Calculated properties

transition-state theory on r2SCAN+rVV10 predicts that the reaction WF6 → WF5* + F* at a full inhibitor layer of bis(dimethylamino)dimethylsilane (bound by SiMe2(NMe2)2 → SiC4H12N* + C2H6N*; 1.3 per nm²), less one molecule per cell, on bare W(110) (1.48 nm² cell, gas at 10 Pa) (remark: not checked against measurements; with estimated vibrations) has a log10 of the prefactor of the reaction from the adsorbed state in s⁻¹ (400 °C) of 13.3 and a log10 of the rate constant of the reaction from the adsorbed state in s⁻¹ (400 °C) of 8.8.
ωB97M-V//r2SCAN+rVV10 gives the reaction Ru(dmpd)* + H2 → RuH* + Hdmpd on methylated amorphous SiO2 (a model of SiOCH), with 2.8 Si-CH3 and 1.4 OH per nm², carrying the product of O-H* + Ru(dmpd)2 → O-Ru(dmpd)* + Hdmpd (1.45 nm² supercell) (remark: not checked against measurements; a spin crossing wasn't calculated; one patch of a glass that a learned potential made; the precursor's own reaction is doubtful; the slab may have a lower form) an activation barrier (from the adsorbed state) of 0.43 eV and a transition-state energy (relative to the separated reactants) of -0.16 eV.
transition-state theory on optB88-vdW//r2SCAN+rVV10 (no better than guessing on published processes) gives the initial uptake of WF6 with no inhibitor on clean W(110) vs. amorphous SiO2 with 4.1 OH/nm² (partial pressure of the precursor: 10 Pa) (remark: r2SCAN+rVV10 missed its lab check on sticking probabilities; first steps on ideal surfaces, not a film's selectivity; one patch of a glass that a learned potential made; the slab has a lower form; this approach missed its lab check on selectivity) a log10 of the uptake rate on W(110) over that on SiO2 (250 °C) of 6.3, a log10 of the uptake rate on W(110) over that on SiO2 (400 °C) of 6.0 and a log10 of the uptake rate on W(110) over that on SiO2 (550 °C) of 5.8.
optB88-vdW//r2SCAN+rVV10 predicts that the reaction Hf(NEtMe)4 → Hf(NEtMe)3* + NEtMe* (Hf(NEtMe)4 = tetrakis(ethylmethylamido)hafnium) on bare (0001) face of cobalt (1.47 nm² supercell) (remark: r2SCAN+rVV10 missed its lab check on barriers; from a constrained structure, not a true saddle) has an activation barrier (from the adsorbed state) of 0.30 eV and a transition-state energy (relative to the separated reactants) of -1.98 eV.
transition-state theory on r2SCAN+rVV10 gives the reaction RuCpEt(CO)2 → Ru(C5H5)Et(CO)* + CO* (RuCpEt(CO)2 = dicarbonyl(cyclopentadienyl)(ethyl)ruthenium) on bare TiN(100) surface (supercell area 1.16 nm², p_gas = 10 Pa) (remark: this method missed its lab check on sticking probabilities; the product can fall back, so it assumes a further step that takes 1 s; with estimated vibrations) a log10 of the net rate per site in s⁻¹, ignoring competing reactions (150 °C) of -7.0, a log10 of the net rate per site in s⁻¹, ignoring competing reactions (250 °C) of -5.8, a log10 of the net rate per site in s⁻¹, ignoring competing reactions (350 °C) of -6.4 and a log10 of the net rate per site in s⁻¹, ignoring competing reactions (450 °C) of -7.7.
HSE06-D3(BJ)//r2SCAN+rVV10 predicts that the reaction [C4H9S]* + HfCpCl3 → Cl* + [C4H9S]Hf(C5H5)Cl2 (HfCpCl3 = trichloro(cyclopentadienyl)hafnium) at a full inhibitor layer of butanethiol (bound by BuSH + OH* → C4H9S* + H2O; 3.3 per nm²), less one molecule per cell, on non-crystalline HfO2 with 6.7 surface OH groups per square nanometer (1.19 nm² supercell) (remark: not checked against measurements; one patch of a glass that a learned potential made) has a reaction energy (from the separated reactants to the separated products) of 0.71 eV.
rev-vdW-DF2//r2SCAN+rVV10 gives the reaction [C5H7O2]* + Ru(chd)(CO)3 → [C5H7O2]Ru(chd)(CO)2* + CO (Ru(chd)(CO)3 = tricarbonyl(1,3-cyclohexadiene)ruthenium) at a full inhibitor layer of acetylacetone (enol) (bound by Hacac → C5H7O2* + ½ H2; 2.7 per nm²), less one molecule per cell, on bare (111) face of copper (1.48 nm² supercell) (remark: not checked against measurements) a reaction energy (from the separated reactants to the adsorbed products) of 0.18 eV and a reaction energy (from the separated reactants to the separated products) of 0.85 eV.
HSE06-D3(BJ)//r2SCAN+rVV10 gives H2 adsorbed on a full inhibitor layer of ethanol (bound by EtOH + OH* → C2H5O* + H2O; 4.7 per nm²) on non-crystalline Ta2O5 with 4.7 surface OH groups per square nanometer (1.27 nm² supercell) (remark: r2SCAN+rVV10 missed its lab check on layers' densities and losses; one patch of a glass that a learned potential made; the slab has a lower form) a molecular adsorption energy (negative if bound) of -0.10 eV.
transition-state theory on r2SCAN+rVV10 predicts that the reaction HfCl4 → HfCl3* + Cl* on a-Al2O3 surface covered with fluorine at 7.2 atoms/nm² (supercell area 1.11 nm², p_gas = 10 Pa) (remark: this method missed its lab check on sticking probabilities; an unconfirmed saddle; includes a rearrangement of the surface; one patch of a glass that a learned potential made; the slab has a lower form; with estimated vibrations) has a Arrhenius activation energy of the reaction from the adsorbed state (250 °C) of 0.18 eV, a log10 of the prefactor of the reaction from the adsorbed state in s⁻¹ (250 °C) of 13.4 and a log10 of the rate constant of the reaction from the adsorbed state in s⁻¹ (250 °C) of 11.7.
transition-state theory on optB88-vdW//r2SCAN+rVV10 predicts that the reaction Ru(tmm)(CO)3 → Ru(tmm)(CO)2* + CO* (Ru(tmm)(CO)3 = tricarbonyl(trimethylenemethane)ruthenium) at a full inhibitor layer of pyridine (bound by pyridine → C5H4N* + ½ H2; 4.2 per nm²), less one molecule per cell, on bare (111) face of platinum (supercell area 1.67 nm², p_gas = 10 Pa) (remark: not checked against measurements; from a constrained structure, not a true saddle; the inhibitors move aside, over an unknown barrier; the product can fall back, so it assumes a further step that takes 1 s; the top may be a constrained point on the way into the layer; with estimated vibrations) has a log10 of the net rate per site in s⁻¹, ignoring competing reactions (150 °C) of -4.2, a log10 of the net rate per site in s⁻¹, ignoring competing reactions (250 °C) of -6.0 and a log10 of the net rate per site in s⁻¹, ignoring competing reactions (350 °C) of -7.2.
transition-state theory on HSE06-D3(BJ)//r2SCAN+rVV10 gives the reaction [C6H6N]* + MoCl5 → Cl* + [C6H6N]MoCl4 at a full inhibitor layer of aniline (bound by aniline + OH* → C6H6N* + H2O; 3.3 per nm²) on OH-terminated hexagonal La2O3(0001) at a coverage of 10.0 OH nm⁻² (supercell area 1.20 nm², p_gas = 10 Pa) (remark: not checked against measurements; from a constrained structure, not a true saddle; the constraint may raise the top; the slab has a lower form; the surface has many forms, and lower ones may exist; with estimated vibrations) a log10 of the reaction probability per collision (400 °C) of -0.8.
transition-state theory on rev-vdW-DF2//r2SCAN+rVV10 gives the reaction Ru(dmpd)* + H2 → RuH* + Hdmpd on hydroxylated monoclinic ZrO2(-111), with 4.5 bridging OH per nm², carrying the product of O-H* + Ru(dmpd)2 → O-Ru(dmpd)* + Hdmpd (supercell area 1.33 nm², p_gas = 10 Pa) (remark: not checked against measurements; a structure isn't fully relaxed; includes a rearrangement of the surface; the precursor's own reaction is doubtful; the product can fall back, so it assumes a further step that takes 1 s; with estimated vibrations) a log10 of the net rate per site in s⁻¹, ignoring competing reactions (150 °C) of -13.4, a log10 of the net rate per site in s⁻¹, ignoring competing reactions (250 °C) of -12.9, a log10 of the net rate per site in s⁻¹, ignoring competing reactions (350 °C) of -12.6 and a log10 of the net rate per site in s⁻¹, ignoring competing reactions (450 °C) of -12.4.
r2SCAN+rVV10 gives MoF6 adsorbed on a full inhibitor layer of butylphosphonic acid (bound by BuPO3H2 → PC4H10O3* + ½ H2; 5.9 per nm²), less one molecule per cell, on bare (110) face of molybdenum (1.54 nm² supercell) (remark: the adsorbed precursor is ionized, so this holds only at about one per cell; the reference layer relaxed to a lower form) a shortest distance from the molecule's Mo to an inhibitor's H of 2.90 Å, a height of the precursor's Mo above the undisturbed layer's top heavy atom of 1.0 Å and a net Bader charge of the adsorbed molecule of -0.90 e.
transition-state theory on r2SCAN+rVV10 predicts that HfCl4 adsorbed on a full inhibitor layer of (dimethylamino)trimethylsilane (bound by SiMe3(NMe2) → SiC3H9* + C2H6N*; 1.1 per nm²) on Ru(0001)-(2×2)-O (0.25 ML, hcp sites) (1.76 nm² supercell) (remark: not checked against measurements; the inhibitors move aside, over an unknown barrier; with estimated vibrations) has a Arrhenius activation energy of molecular desorption (250 °C) of 2.22 eV, a log10 of the prefactor of molecular desorption in s⁻¹ (250 °C) of 17.3, a log10 of the rate constant of molecular desorption in s⁻¹ (150 °C) of -9.2, a log10 of the rate constant of molecular desorption in s⁻¹ (250 °C) of -4.1 and a log10 of the rate constant of molecular desorption in s⁻¹ (350 °C) of -0.7.
transition-state theory on optB88-vdW//r2SCAN+rVV10 predicts that the reaction Mo(cht)(CO)3 → MoC10H8O3* (in which its C bonds to the surface's N; Mo(cht)(CO)3 = tricarbonyl(cycloheptatriene)molybdenum) on distorted bare cubic TaN(100) surface (supercell area 1.54 nm², p_gas = 10 Pa) (remark: r2SCAN+rVV10 missed its lab check on sticking probabilities; a structure isn't fully relaxed; its electronic state is in doubt; the adsorbed molecule has a nearly broken bond; the ideal slab's distortion is peculiar to this cell; with estimated vibrations) has a log10 of the rate constant of the reaction from the adsorbed state in s⁻¹ (250 °C) of -2.9.
transition-state theory on r2SCAN+rVV10 gives the reaction MoCl5 → MoCl4* + Cl* at a full inhibitor layer of 3-hexyne (bound by hexyne + H* → C6H11*; 2.8 per nm²), less one molecule per cell, on wurtzite CoO(0001) with 5.7 bridging OH per nm² (a model of cobalt's native oxide) (1.40 nm² cell, gas at 10 Pa) (remark: not checked against measurements; a surface atom is drawn up, over an unknown barrier; the product can fall back, so it assumes a further step that takes 1 s; with estimated vibrations) a log10 of the net rate per site in s⁻¹, ignoring competing reactions (250 °C) of 1.0, a log10 of the net rate per site in s⁻¹, ignoring competing reactions (400 °C) of 0.9 and a log10 of the net rate per site in s⁻¹, ignoring competing reactions (550 °C) of 0.8.
transition-state theory on rev-vdW-DF2//r2SCAN+rVV10 predicts that the reaction MoO2(acac)* + H2 → MoHO2* + Hacac on O-MoO2(acac)*-modified a-TiO2 (4.1 OH per square nanometre), the chemisorbed product of O-H* + MoO2(acac)2 → O-MoO2(acac)* + Hacac (supercell area 1.46 nm², p_gas = 10 Pa) (remark: not checked against measurements; a higher saddle may lie on the way; one patch of a glass that a learned potential made; the precursor's own reaction is doubtful) has a Arrhenius activation energy of the reaction from the adsorbed state (250 °C) of 1.51 eV, a log10 of the rate constant of the reaction from the adsorbed state in s⁻¹ (250 °C) of -2.8, a log10 of the reverse rate constant in s⁻¹ (250 °C) of 7.4 and a log10 of the reaction probability per collision (250 °C) of -16.5.
transition-state theory on ωB97M-V//r2SCAN+rVV10 predicts that H2 adsorbed on a full inhibitor layer of butylphosphonic acid (bound by BuPO3H2 + OH* → PC4H10O3* + H2O; 3.4 per nm²) on amorphous MoO3 with 4.1 OH per nm² (a model of molybdenum's native oxide) (1.46 nm² cell, gas at 10 Pa) (remark: r2SCAN+rVV10 missed its lab check on layers' densities and losses; one patch of a glass that a learned potential made; the reference surface relaxed to a lower form) has a log10 of the equilibrium fractional coverage by the intact molecule, ignoring reactions (250 °C) of -7.5.
transition-state theory on r2SCAN+rVV10 predicts that the reaction Ru(cymene)(chd·H)* + H2 → Ru(chd·H)(H2)* + cymene (with the co-reactant's H-H bond parted) on AlN(0001), with NH2 on three in four of the top Al atoms and NH3 on the rest, carrying the product of N-H* + Ru(cymene)(chd) → N-Ru(cymene)(chd·H)* (supercell area 1.00 nm², p_gas = 10 Pa) (remark: not checked against measurements; a lower path may exist; crowded by its periodic images; the ligand could probably leave far faster unaided; the polar slab has an unscreened field; the precursor's own reaction is doubtful; the reference surface relaxed to a lower form) has a log10 of the reverse rate constant in s⁻¹ (250 °C) of 2.9 and a log10 of the reaction probability per collision (250 °C) of -1.5.
transition-state theory on r2SCAN+rVV10 (no better than guessing on published processes) predicts that the initial uptake of dicarbonyl(cyclopentadienyl)(ethyl)ruthenium with no inhibitor on bare TiN(100) versus amorphous SiO2 with 4.1 OH per nm² (partial pressure of the precursor: 10 Pa) (remark: this method missed its lab check on sticking probabilities; first steps on ideal surfaces, not a film's selectivity; one patch of a glass that a learned potential made; the slab has a lower form; this approach missed its lab check on selectivity; uptake on SiO2 is rough; uptake on TiN(100) may be too high) has a log10 of the uptake rate on TiN(100) over that on SiO2 (150 °C) of 6.3.
rev-vdW-DF2//r2SCAN+rVV10 predicts that the reaction O-H* + hexyne → O-(hexyne·H)* (with one of the surface's O pulled off it and onto the C; hexyne = 3-hexyne) on model native oxide of Cu: Cu2O(100), bridging OH coverage 5.6 per nm² (1.43 nm² supercell) (remark: r2SCAN+rVV10 missed its lab check on barriers; a lower path may exist) has an activation barrier (from the adsorbed state) of 1.33 eV and a transition-state energy (relative to the separated reactants) of 0.69 eV.
rev-vdW-DF2//r2SCAN+rVV10 gives the reaction Hf(NMe2)4 → C8H23HfN4* + H* (by C-H scission; Hf(NMe2)4 = tetrakis(dimethylamido)hafnium) at a full inhibitor layer of aniline (bound by aniline → aniline*; 1.3 per nm²) on bare Ir(111) (1.59 nm² cell) (remark: not checked against measurements; an unconfirmed saddle) a transition-state energy (relative to the separated reactants) of -0.35 eV, an activation barrier (from the adsorbed state) of 0.73 eV and a shift of the transition-state energy by the inhibitor (inhibited less uninhibited surface, each at its best site) of 2.23 eV.
transition-state theory on HSE06-D3(BJ)//r2SCAN+rVV10 gives the reaction O-[C5H13O2Si]* + MoO2Cl2 → O-MoOCl2(O[C5H13O2Si])* at a full inhibitor layer of trimethoxy(propyl)silane (bound by Si(nPr)(OMe)3 + H* → SiC5H13O2* + CH4O; 2.0 per nm²), less one molecule per cell, on native oxide of tungsten, modeled as amorphous WO3 with 4.1 OH per nm² (supercell area 1.46 nm², p_gas = 10 Pa) (remark: not checked against measurements; from a constrained structure, not a true saddle; one patch of a glass that a learned potential made; the product can fall back, so it assumes a further step that takes 1 s; with estimated vibrations) a log10 of the net rate per site in s⁻¹, ignoring competing reactions (250 °C) of -12.9, a log10 of the net rate per site in s⁻¹, ignoring competing reactions (400 °C) of -13.2 and a log10 of the net rate per site in s⁻¹, ignoring competing reactions (550 °C) of -13.3.
r2SCAN+rVV10 predicts that the reaction HfCl4 → HfCl3* + Cl* at a full inhibitor layer of (dimethylamino)trimethylsilane (bound by SiMe3(NMe2) → SiC5H14N* + ½ H2; 2.0 per nm²), less one molecule per cell, on bare (111) face of rhodium (0.99 nm² supercell) (remark: r2SCAN+rVV10's magnetism here may be an artefact) has a reacting Hf-Cl distance at the transition state of 3.10 Å, a reacting Hf-Rh distance at the transition state of 2.63 Å and a reacting Cl-Rh distance at the transition state of 3.48 Å.